First-principles data

formula	space group	theory	result
FePt2Zn	P4/mmm	DFT (PBEsol)	density of states within about 0.2 eV of the Fermi level 0.475 states/eV per atom; mean Fermi velocity 5.596 10⁵ m/s; spin polarisation near the Fermi level -38.54 %; shear modulus (Hill average) 88.79 GPa; Young's modulus (Hill average) 234.4 GPa; elastic constant C11 372.8 GPa
Pd3Si4	C2/m	DFT (PBEsol)	density of states within about 0.2 eV of the Fermi level 0.321 states/eV per atom